formula  space group  case  method  remark  result
bulk crystalline lead acetylacetonate [Pb(acac)2]  -  molecular solid, space group: P21/c, formula units per primitive cell: 4  PBE0-D4//rev-vdW-DF2  the same calculation in rev-vdW-DF2 missed its lab check on differences between like compounds  static-lattice sublimation energy 120.7 kJ mol⁻¹; heat of sublimation at 298 K 116.3 kJ mol⁻¹; D4 vdW part of the vibrationless sublimation energy 120.9 kJ mol⁻¹
step from cyclo[CCHCH₂CHCHCHCH₂CH]* and O* (initial state) to cyclo[CCCH₂CHCHCHCH₂CH]* and OH* (final state) on the Rh(111) facet  -  -  r²SCAN+rVV10//rev-vdW-DF2  not checked against measurements; the slab's lower magnetic state isn't used  Δ_rE for separately adsorbed species 0.14 eV
HI/IrSi(011), Si-terminated, axes b < a < c  -  -  rev-vdW-DF2  this method missed its lab check; some starts fell apart, so it may be short-lived  adsorbate binding energy (negative = attractive) -0.43 eV
Ag₂ScAl  Fm3̄m, #225  -  r²SCAN + spin-orbit coupling + Boltzmann transport  the same calculation in r2SCAN missed its lab check  electron-phonon resistivity ρ_e-ph at T = 295 K 17.7 micro-ohm cm; electron-phonon resistivity ρ_e-ph at T = 373 K 22.6 micro-ohm cm; electron-phonon resistivity ρ_e-ph at T = 673 K 40.9 micro-ohm cm
uncharged aqueous species [WOCl₂(OH)(H₂O)₂]  -  distorted octahedron, spin multiplicity 2  B3LYP-D4/C-PCM with no outer waters  -  shortest tungsten–chlorine bond length 2.367 Å; greatest distance from W to a bonded Cl atom 2.426 Å; W–oxo bond length 1.708 Å; W–O(hydroxo) bond length 1.948 Å; distance from W to the nearest coordinated water oxygen 2.157 Å; W–H2O bond length (max) 2.351 Å
Al₂Ti  Cmmm, #65  randomly distributed Al_Ti substitutional defects, Ti-site fraction 19%, overall site fraction 6.2/100  PBEsol  -  g(E_F), electronic density of states per atom at the Fermi level 0.51 states/(eV atom)
clean α-Al₂O₃(0001) surface  -  ordered monolayer of the thiol C6H5F9S (R-SH → RS* + H*, R = 1H,1H,2H,2H-perfluorohexyl, H* on a surface anion), areal density 2.04 nm⁻², 2-molecule supercell  BEEF-vdW on rev-vdW-DF2 geometries  not checked against measurements  energy change per molecule on reaction of the gas with the uncoated surface (negative if energy is released) -2.07 eV
gaseous Mo(C6H6)2  -  N₂ bath gas at 100 Pa, reactant at 10 Pa  unimolecular rate theory on ωB97M-V//PBE0-D3(BJ)  this method missed its lab check on main-group rates; unsure, as CCSD(T) disagrees  log10 of an upper bound on the summed rates of all one-step unimolecular decomposition channels in s⁻¹ at 100 °C -26.7; log10 of an upper bound on the summed rates of all one-step unimolecular decomposition channels in s⁻¹ at 200 °C -17.1; log10 of an upper bound on the summed rates of all one-step unimolecular decomposition channels in s⁻¹ at 300 °C -10.8; log10 of an upper bound on the summed rates of all one-step unimolecular decomposition channels in s⁻¹ at 400 °C -6.5; temperature at which the maximum estimate of the total one-step unimolecular dissociation rate reaches 0.01 s⁻¹ 545 °C
Zn-doped anatase TiO₂ with 2 Zn substituting for Ti and 2 oxygen vacancies per 8 formula units  -  most stable of the configurations tested, unstressed, P21 space group  PBEsol  not checked against measurements; the anatase cell is probably only metastable; the anatase cell is partly reconstructed  calculated VBM–CBM gap 2.87 eV
RP-structured Sr₃Sn₂O₇  -  stress-free, space group Cmc21, the ideal Ruddlesden-Popper cell's axes a ≤ b, single domain at 0 K and fixed strain  LDA  not checked against measurements  dielectric constant along b between fields of ±1 MV/cm 16.6; P_ind along b (E = 1 MV/cm, stiffer sense) 1.37 μC/cm2; energy stored per unit volume in a 1 MV/cm field along the stiffer of the ±b directions 0.68 J/cm³; induced polarization ΔP at E = 1 MV/cm in the more polarizable sense of b 1.39 μC/cm2; W_st (1 MV/cm, E ∥ b, softer sense) 0.70 J/cm³
bare Ir(111) surface  -  C atom (bonded to H, 2 C and Co; one of 5 alike) of intact adsorbed CoCp2, adsorption density 0.98 nm⁻²  PBEsol ΔSCF on r²SCAN+rVV10 geometries  its lab check passed, but had no case like this; partly dissociated, with a bond stretched by over 18%  C 1s core-level binding energy relative to E_F (calibrated against one experimental peak) 284.14 eV
a-InGaZnO₄ at a low density of 5.53 g/cm³  -  O atom (bonded to 1 In, 1 Ga and 2 Zn; 3.79 Å from the defect) at an O vacancy (charge +2; the missing O was bonded to 1 Ga and 2 Zn; nearest metals Zn at 2.3 Å, Ga at 2.3 Å, Ga at 3.0 Å, Zn at 3.2 Å and Ga at 3.8 Å)  r2SCAN  not checked against measurements; a learned potential made the glass; includes a lasting rearrangement of the glass; without the cell's charged background, about 0.2 eV higher per unit of positive charge; with the core hole its sign may differ  initial-state O 1s core-level binding energy shift relative to the O average in the defect-free film 0.14 eV; change in the atom's initial-state O 1s binding energy on introducing the defect 0.13 eV
gas-phase dissociative electron attachment e⁻ + Ta(NtBu)(NMe2)2 → Ta(NMe2)2⁻ + NtBu  -  -  B2GP-PLYP-D3(BJ)//ωB97X-D3(BJ)  not checked against measurements; spin-contaminated  reaction threshold energy from thermochemistry at 0 K 6.21 eV
Al3V  I4/mmm  Al-V divacancy, D022 structure  PBEsol  the same calculation in r2SCAN missed its lab check on diffusion in compounds; uses lower magnetic states in which it wasn't relaxed  defect formation energy (effective), E_f^eff, for the on-stoichiometry crystal at 300 °C 2.87 eV
elementary step Zn(C₂H₅)Cl* + * → Zn(C₂H₅)* + Cl* on W(110)  -  -  harmonic transition-state theory on r²SCAN+rVV10//rev-vdW-DF2  the same calculation in rev-vdW-DF2 missed its lab check on barriers; no saddle, as the path falls straight to the products; a reactant or product has no intact minimum  log10 k_b (s⁻¹ per site, unit coverages) at 300 °C 3.9
Rh₂Si  Pnma, #62  off-center C on the Si site  r²SCAN + defect scattering theory  not checked against measurements  isotropic average of the dilute-limit defect resistivity per at.% 37.7 μΩ cm per at.%; a-axis residual resistivity per atomic percent in the dilute limit 41.6 μΩ cm per at.%; specific residual resistivity along the b axis (dilute limit) 41.7 μΩ cm per at.%; c-axis residual resistivity per atomic percent in the dilute limit 29.9 μΩ cm per at.%